According to GGA-PBEsol, LaLu3Zr4O14 (R-3m) (remark: doubtful: the cell and its end members may not have kept one structure) has an E_mix (ref. La2Zr2O7 and Lu2Zr2O7, both Fd-3m) of 5.354 meV/atom.